We ran r2SCAN on H3 P1 Pd6 (Pmma) and found that its formation energy from the elements is -0.23 eV per atom.
We ran HSE06 on Ge13 Se3 (Pmma) and found that its formation energy from the elements is -0.07 eV per atom.
We ran r2SCAN on Cs3 Hf2 K1 O6 (Pmc21) and found that its formation energy from the elements is -2.69 eV per atom.
We ran r2SCAN on Ca1 Cd1 Hf2 O6 (R3) and found that its formation energy from the elements is -3.19 eV per atom.